{"formula": "cubic lithium aluminide", "sg": "Fd-3m, #227", "case": "constrained to the LiZn lattice", "xc": "optB86b-vdW", "computed band gap [eV]": 0.0, "experimental value": "unstrained LiAl (NaTl type, Fd-3m): band gap 0 eV (metallic, no gap)"}
{"formula": "cubic ordered InP0.75As0.25", "sg": "P-43m, #215", "case": "constrained to the In4P3Sb lattice", "xc": "PBE0", "computed smallest direct gap [eV]": 1.333}
{"formula": "tetragonal In2BPAs2", "sg": "I-4m2, #119", "xc": "GGA-PBEsol", "bulk modulus [GPa]": 75}
{"formula": "cubic metallic silver", "sg": "Fm-3m, #225", "case": "ε_biax = -1.5% in the (001) plane", "xc": "r²SCAN", "resistivity times mean free path, ρλ (in the basal plane) [10⁻¹⁶ Ω m²]": 8.471, "resistivity times mean free path, ρλ (along c) [10⁻¹⁶ Ω m²]": 8.377}
{"formula": "β-cristobalite silicon(IV) oxide", "sg": "I-42d, #122", "xc": "GGA-PBEsol", "lowest optical phonon at the zone centre (negative if imaginary) [cm⁻¹]": 125.2}
{"formula": "KScTe2", "sg": "R-3m", "xc": "GGA-PBEsol", "elastic Debye temperature [K]": 220.6}
{"formula": "trigonal ordered Cd0.5Zn0.5S", "sg": "P3m1, #156", "xc": "r2SCAN+D3(BJ)", "volume [Å³ per atom]": 22}
{"formula": "cubic LiPtAl2", "sg": "Fm-3m, #225", "xc": "DFT-LDA", "remark": "without LO-TO splitting", "highest zone-center phonon [cm⁻¹]": 432}